Computed values

α-cristobalite SiO2(101) with 4.9 F per nm², etch step (*O)2SiF2 + Cl2(g) → (*O)SiClF2 + *OCl (Cl2 breaking the Si-O back bond; once the site has reacted with 1 HF), 1.63 nm² cell by r2SCAN+rVV10 (remark: not checked against measurements) -> E$_{ads}$ of the reactant (negative if bound) -0.28 eV, E$_{rxn}$ (product minus isolated reactants) 0.99 eV, reaction energy at the most favourable site found (product relative to separated reactants) 0.94 eV